{"formula": "TiGe", "sg": "Pnma", "xc": "r2SCAN meta-GGA", "crystal density [g/cm^3]": 6.275, "mean nearest-neighbor separation [angstrom]": 2.569, "lattice parameter along the a axis [angstrom]": 6.688, "lattice parameter b [angstrom]": 3.736, "c [angstrom]": 5.105, "average of the 9 shortest interatomic distances from the Ge site [angstrom]": 2.657, "experiment": "TiGe (orthorhombic, Pmm2): density 5.86 g/cm³"}
{"formula": "SrCu₂SiSSe₃", "sg": "P1", "xc": "r2SCAN meta-GGA", "crystal density [g/cm^3]": 4.673, "mean nearest-neighbor separation [angstrom]": 2.361, "lattice parameter along the a axis [angstrom]": 6.055, "lattice parameter b [angstrom]": 6.156, "c [angstrom]": 6.341, "average of the 5 shortest interatomic distances from the Cu site [angstrom]": 2.579}
{"formula": "Ta8AlGaGe2", "sg": "P422", "xc": "r2SCAN meta-GGA", "crystal density [g/cm^3]": 13.93, "mean nearest-neighbor separation [angstrom]": 2.638, "lattice parameter along the a axis [angstrom]": 6.270, "c [angstrom]": 5.122, "mean bond length at the Al site for 10-fold coordination [angstrom]": 2.666, "mean bond length at the Ga site for 10-fold coordination [angstrom]": 2.654}
{"formula": "MgInGa₄Se₈", "sg": "F4̄3m", "xc": "r2SCAN meta-GGA", "crystal density [g/cm^3]": 5.287, "mean nearest-neighbor separation [angstrom]": 2.586, "lattice parameter along the a axis [angstrom]": 10.97, "average of the 4 shortest interatomic distances from the Se site [angstrom]": 2.617}
{"formula": "Ca2Ge", "sg": "Fm-3m", "case": "-1.5% biaxial strain in the (001) plane", "xc": "r2SCAN meta-GGA", "crystal density [g/cm^3]": 2.812, "mean nearest-neighbor separation [angstrom]": 3.083, "shortest bond length from Ge to its first coordination sphere [angstrom]": 3.083, "d_max from Ge to its first coordination shell [angstrom]": 3.083, "ε_zz (z normal to the (001) plane) [%]": 0.495}
{"formula": "VW2B2", "sg": "P4/mbm", "xc": "r2SCAN meta-GGA", "crystal density [g/cm^3]": 13.52, "mean nearest-neighbor separation [angstrom]": 2.166, "lattice parameter along the a axis [angstrom]": 5.875, "c [angstrom]": 3.133, "average of the 6 shortest interatomic distances from the W site [angstrom]": 2.346}
{"formula": "CsInMo₂O₈", "sg": "P3̄m1", "xc": "HSE06 hybrid DFT", "crystal density [g/cm^3]": 3.781, "mean nearest-neighbor separation [angstrom]": 1.910, "lattice parameter along the a axis [angstrom]": 5.872, "c [angstrom]": 8.346, "average of the 20 shortest interatomic distances from the Cs site [angstrom]": 3.699}
{"formula": "RbFeO₆Cl", "sg": "P312", "xc": "HSE06 hybrid DFT", "crystal density [g/cm^3]": 3.751, "mean nearest-neighbor separation [angstrom]": 1.807, "lattice parameter along the a axis [angstrom]": 4.682, "c [angstrom]": 6.361, "average of the 6 shortest interatomic distances from the Rb site [angstrom]": 2.853}
{"formula": "LaYGaGe", "sg": "Amm2", "xc": "r2SCAN meta-GGA", "crystal density [g/cm^3]": 6.034, "mean nearest-neighbor separation [angstrom]": 2.871, "lattice parameter along the a axis [angstrom]": 4.085, "lattice parameter b [angstrom]": 4.454, "c [angstrom]": 11.20, "average of the 2 shortest interatomic distances from the Ge site [angstrom]": 2.635}
{"formula": "In₄GaBSb₆", "sg": "C222", "xc": "r2SCAN meta-GGA", "crystal density [g/cm^3]": 5.695, "mean nearest-neighbor separation [angstrom]": 2.616, "lattice parameter along the a axis [angstrom]": 6.239, "lattice parameter b [angstrom]": 19.01, "c [angstrom]": 6.247, "average distance from the Sb site to its first coordination shell [angstrom]": 2.657}
{"formula": "Ca₂YMg₃", "sg": "P4/mmm", "xc": "r2SCAN meta-GGA", "crystal density [g/cm^3]": 2.228, "mean nearest-neighbor separation [angstrom]": 3.374, "lattice parameter along the a axis [angstrom]": 3.883, "c [angstrom]": 11.96, "average distance from the Mg site to its first coordination shell [angstrom]": 3.561}
{"formula": "Lu2S", "sg": "P4/nmm", "xc": "r2SCAN meta-GGA", "crystal density [g/cm^3]": 9.177, "mean nearest-neighbor separation [angstrom]": 2.668, "lattice parameter along the a axis [angstrom]": 3.811, "c [angstrom]": 9.518, "average distance from the Lu site to its first coordination shell [angstrom]": 2.698}
{"formula": "ScYAl₂N₄", "sg": "P2/m", "xc": "r2SCAN meta-GGA", "crystal density [g/cm^3]": 4.754, "mean nearest-neighbor separation [angstrom]": 2.147, "lattice parameter along the a axis [angstrom]": 5.352, "lattice parameter b [angstrom]": 3.123, "c [angstrom]": 5.410, "interaxial angle β in the conventional cell [deg]": 109.6}
{"formula": "InRhTe2", "sg": "R-3m", "xc": "GGA-PBEsol", "crystal density [g/cm^3]": 6.826, "mean nearest-neighbor separation [angstrom]": 2.769, "lattice parameter along the a axis [angstrom]": 3.766, "c [angstrom]": 28.11, "average of the 2 shortest interatomic distances from the In site [angstrom]": 3.231}
{"formula": "LiCa₂AgF₆", "sg": "R3", "xc": "r2SCAN meta-GGA", "crystal density [g/cm^3]": 3.645, "mean nearest-neighbor separation [angstrom]": 2.149, "lattice parameter along the a axis [angstrom]": 5.696, "c [angstrom]": 15.03, "average of the 4 shortest interatomic distances from the F site [angstrom]": 2.282}
{"formula": "Mo4WRu3", "sg": "I4/mmm", "xc": "r2SCAN meta-GGA", "crystal density [g/cm^3]": 12.01, "mean nearest-neighbor separation [angstrom]": 2.653, "lattice parameter along the a axis [angstrom]": 4.499, "c [angstrom]": 11.89, "average of the 8 shortest interatomic distances from the Mo site [angstrom]": 2.697}